Calculated properties

We ran PET-OMat-S (machine-learned potential) on the (11-20) surface of IrCo2Ni in P-6m2 (3.9 Å film) and found that its surface energy is 2.51 J/m².
When the (110) surface of Ba4Mg3Ag in P4/mmm (8.9 Å film) is calculated with PBEsol, the surface energy is 0.49 J/m².
When the (100) Pd2PtHf surface in I4/mmm, #139 (5.9 Å thin film) is calculated with PET-OMat-S (machine-learned potential), the surface energy is 1.90 J/m².
We ran LDA on the (010) ZnCu2SiSSe3 surface in Cm, #8 (11.5 Å thin film) (remark: doubtful: it includes the strain energy of another functional's geometry) and found that its surface energy is 0.72 J/m².